Computed values

With DD-PBE0 on HSE06 geometries, we obtain for the vacancy–Al complex (Va_O–Al_Si) in zircon-type ZrSiO₄ (charge +2, spin 1/2, about C1 symmetry, nucleus: Zr with 8 O at 2.11 to 2.31 Å, 2.18 Å from the atom with the most spin) (remark: the isotropic part is numerically unsure by about 3 MHz; the isotropic part lacks core polarization) an a_iso(⁹¹Zr) of 10.6 MHz.
Calculations on the vacancy–Ta complex (Va_O–Ta_Hf) in HZO (space group Pc) (polar orthorhombic phase, Hf and Zr in alternate (001) planes, charge 0, spin 1/2, on the O site with 2 Hf and 2 Zr at a mean 2.19 Å, about C1 symmetry, nucleus: Zr with 6 O at 2.07 to 2.36 Å, 3.27 Å from the atom with the most spin) with HSE (remark: hardly checked against measurements for such a metal; the isotropic part is numerically unsure by about 3 MHz; the isotropic part lacks core polarization) yield an a_iso(⁹¹Zr) of 11.3 MHz.
With PBEsol on HSE06 geometries, we obtain for the Ta–Cl complex (Ta_Zr–Cl_O) in monoclinic zirconia (space group P2₁/c) (charge -1, spin 1/2, on the O site with 3 Zr at a mean 2.09 Å, about C1 symmetry, nucleus: Zr with 6 O at 2.03 to 2.26 Å and 1 Cl at 2.60 Å, 3.64 Å from the atom with the most spin) (remark: hardly checked against measurements for such a metal; this charge is never the stable one; the isotropic part is numerically unsure by about 3 MHz; the isotropic part lacks core polarization) an a_iso(⁹¹Zr) of -17.0 MHz.
Calculations on Zr on Si's site next to interstitial K in α-quartz SiO2 (space group P3221) (charge 0, spin 1/2, about C1 symmetry, nucleus: Zr with 4 O at 1.98 to 2.03 Å, part of the defect and with the most spin) with r²SCAN on HSE06 geometries (remark: hardly checked against measurements for such a metal; this charge is never the stable one; much of the isotropic part may be the PAW potential's error; the isotropic part is numerically unsure by about 3 MHz; the orbital term is left out, and may be large; the isotropic part lacks core polarization; in a test radical the isotropic part was over 25% off the all-electron value) yield an a_iso(⁹¹Zr) of -374 MHz.
With HSE, we obtain for the N–Zr complex (Nᵢ–Zr_Al) in wurtzite aluminum nitride (space group P6₃mc) (charge -1, spin 1/2, about C1 symmetry, nucleus: Zr with 5 N at 2.04 to 2.13 Å, part of the defect, 2.04 Å from the atom with the most spin) (remark: this charge is never the stable one; the isotropic part is numerically unsure by about 3 MHz; the isotropic part lacks core polarization) an a_iso(⁹¹Zr) of 20.0 MHz.